Computed values

[PBEsol on HSE06 geometries] monoclinic HfO₂, iridium interstitial defect (Irᵢ), charge 0, spin 1/2, about C1 symmetry, nucleus: O with 4 Hf at 2.06 to 2.38 Å, 2.54 Å from the atom with the most spin (remark: this charge is never the stable one): ¹⁷O isotropic hyperfine coupling constant = -6.62 MHz, ¹⁷O anisotropic hfi parameter (A∥ − a)/2 = -2.39 MHz, ¹⁷O quadrupolar coupling constant CQ = -1.03 MHz, ∫(ρ↑ − ρ↓) dV over the atom's Voronoi cell = 0.016 electrons